According to RPBE ΔSCF on r2SCAN+rVV10 geometries, a surface Co atom (bonded to 9 Co, and to Cl of the adsorbate; 0.1 Å above the adsorbate-free surface's top heavy atom; one of 5 alike) beside the adsorbed product of the step AlCl3 → AlCl2* + Cl* on pristine Co(0001) (adsorbed at a surface density of 1.19 × 10¹⁴ per cm²) (remark: its lab check passed, but had no case like this; the product may have lower forms; about the mean of a spin-split line) has a core-level Co 2p3/2 binding-energy shift (relative to the substrate's own line) of -0.22 eV.
At the r2SCAN ΔSCF on r2SCAN+rVV10 geometries level, a surface Co atom (bonded to 7 Si, and to Mo of the adsorbate; 0.7 Å below the adsorbate-free surface's top heavy atom) beside intact adsorbed MoCl5 on adsorbate-free (111) surface of CoSi$_2$ with Si/Co/Si as its top three atomic layers (adsorbed at a surface density of 0.91 × 10¹⁴ per cm²) (remark: its lab check passed, but had no case like this; at best metastable, as a reacted form is lower) shows a core-level Co 2p3/2 binding-energy shift (relative to the substrate's own line) of 0.04 eV, an initial-state part of the Co 2p3/2 shift (relative to the substrate's own line) of 0.09 eV and a final-state (screening) part of the Co 2p3/2 shift (relative to the substrate's own line) of -0.05 eV.